First-principles data

Mg3BeC2 (Pn-3m) by HSE06 (remark: doubtful: the cell and its end members may not have kept one structure) → energy relative to the composition-weighted average of Mg2C and Be2C in their Fm-3m forms 252.9 meV/atom